First-principles data

| formula | space group | system | functional | remark | result |
|---|---|---|---|---|---|
| 2H-WSe$_{2}$ | - | Bi-for-Se substitution | DD-RSH-CAM | spin-orbit coupling matters here, and is left out; this method missed its lab check | (0/1−) acceptor level above the valence band 0.29 eV; (0/1−) acceptor level below the conduction band 1.22 eV |
| ZnGaInO$_{4}$ | P2/m | Li-for-Zn substitution adjacent to a Zn antisite on the Ga site, cations ordered, energetically most favourable configuration at each charge | DD-r2SCAN | its two charges lie on unlike sites or axes; not checked against measurements | (1+/0) donor level above the valence band 1.02 eV; pressure coefficient of ε(+1/0) − E$_{V}$ -10 meV/GPa; pressure coefficient of E$_{C}$ − ε(+1/0) 33 meV/GPa |
| alpha-Al2O3 | R-3c | Ga on Al's site, net spin 0 μB at charge 0 and 1 μB at charge -1 | HISS | one charge is never the lowest (negative U); this method missed its lab check | (0/1−) acceptor level above the valence band 8.66 eV; (0/1−) acceptor level below the conduction band 0.78 eV |
| 2H-MoS$_{2}$ | - | Mn interstitial | r2SCAN+rVV10 with HSE06 band edges | a lower state may be missing; less sure for a partly filled d or f shell; a charge may not be stable | (2+/1+) double donor level above the valence band 1.20 eV; (2+/1+) double donor level below the conduction band 0.28 eV; (1+/0) donor level above the valence band 1.32 eV; (1+/0) donor level below the conduction band 0.15 eV |